Task: estimate the r2SCAN+SOC result for Lu substituting for Sc in ScCu6Si2 [P4/mmm] (1 in 4).
Answer: density of states within about 0.4 eV of the Fermi level 0.323 states/eV per atom

Task: estimate the DFT (r2SCAN) result for a neutral hydrogen interstitial (H_i) in Ba6AgN [R-3, no. 148] (32 atoms per supercell, pure elements as reference).
Answer: defect formation energy -0.79 eV

Task: estimate the r2SCAN+D3(BJ) result for tantalum at the hafnium position (TaHf) (next to 6 Te) in Hf2ZrSeTe5 [P3m1, no. 156] (substitution level 1/8).
Answer: lattice constant a 3.908 Å, lattice constant c 20.05 Å, mean distance from the doped site to its 6 nearest neighbours 2.822 Å and change in volume per atom -1.337 %

Task: estimate the SG4 result for MgBePbGeP4 [I-4, no. 82].
Answer: transverse speed of sound in a polycrystal 2.857 km/s and elastic Debye temperature 343.9 K

Task: estimate the DFT-PBEsol result for a (11-20)-oriented surface of CaPtAs [P-6m2, no. 187] (4.2 Å thick film).
Answer: surface energy 0.91 J/m²

Task: estimate the HISS result for lead at the molybdenum position (PbMo) in TiWMo2Co12 [P-6m2, no. 187] (substitution level 1/6).
Answer: density of states within about 0.4 eV of the Fermi level 0.281 states/eV per atom

Task: estimate the WC result for a (101)-oriented surface of FeCu2Al4 [I4/mmm, no. 139] (7.6 Å thick film) (remark: doubtful: it includes the strain energy of another functional's geometry).
Answer: surface energy 1.81 J/m²

Q: What does mBEEF give for a 2D slab of Ag2RhBr6 [P-31m, no. 162] (1 layer thick) (remark: doubtful: it includes the strain energy of another functional's geometry)?
A: The energy of formation is -0.48 eV per atom.